Q: What does DFT (LDA) give for rhombohedral Cu2Rh7Sr3 [R-3m] (pressurized to 2.5 GPa)?
A: The density of states N(E) averaged over approximately EF ± 0.4 eV is 1.206 states/eV per atom.

Q: What does DFT (r2SCAN) give for trigonal Ni4ZrHf [P-3m1]?
A: The density of states N(E) averaged over approximately EF ± 0.4 eV is 0.897 states/eV per atom.

Q: What does DFT (r2SCAN) give for orthorhombic Al6AgCo5 [Cmmm]?
A: The density of states N(E) averaged over approximately EF ± 0.4 eV is 0.343 states/eV per atom, the spin polarisation near the Fermi level is 24.16 % and the largest local magnetic moment (spin contribution) is 0.904 μB.

Q: What does DFT (r2SCAN) give for Hf4Ni7Ge6 [Im-3m] (at 2.5 GPa)?
A: The density of states N(E) averaged over approximately EF ± 0.4 eV is 0.718 states/eV per atom.

Task: estimate the r2SCAN+D3(BJ) result for LaAg3O4 [Pm-3n].
Answer: density of states N(E) averaged over approximately EF ± 0.4 eV 0.334 states/eV per atom

Task: estimate the vdW-DF2 result for 4H(b)-TaSe2 (uniaxially strained by -1.6% along [11-20]).
Answer: density of states N(E) averaged over approximately EF ± 0.4 eV 0.575 states/eV per atom

Task: estimate the DFT (r2SCAN) result for tetragonal Sn2CuPd9 [P4/mmm] (uniaxially strained by -1% along [110]).
Answer: density of states N(E) averaged over approximately EF ± 0.4 eV 0.752 states/eV per atom, E_strained − E_unstrained 0.526 meV/atom and uniaxial tensile stress (negative in compression) -1.181 GPa

Q: What does DFT (PBEsol) give for orthorhombic CrZr2Hf2N5 [Immm] (collinear AFM, moments changing sign from one (001) plane to the next)?
A: The density of states N(E) averaged over approximately EF ± 0.4 eV is 0.357 states/eV per atom, the largest local magnetic moment (spin contribution) is 2.452 μB and the total energy with respect to the ferromagnetically initialized calculation is 2.47 meV per Cr atom.

Q: What does hybrid DFT (HSE06) give for Mg5Ni6Al [Immm] (on the lattice of Mg5Pt6Al)?
A: The density of states N(E) averaged over approximately EF ± 0.4 eV is 0.306 states/eV per atom.

Task: estimate the DFT (r2SCAN) result for monoclinic Ag3Pb2BaO6 [C2/m].
Answer: density of states N(E) averaged over approximately EF ± 0.4 eV 0.231 states/eV per atom

Task: estimate the r2SCAN+rVV10 result for La5Si2O12 [C2/m].
Answer: density of states N(E) averaged over approximately EF ± 0.4 eV 0.558 states/eV per atom

Task: estimate the DFT (PBEsol) result for monoclinic Mo2Zr3HfSi4 [Cm].
Answer: density of states N(E) averaged over approximately EF ± 0.4 eV 0.399 states/eV per atom and E − E(Amm2 ordering) 0.190 meV/atom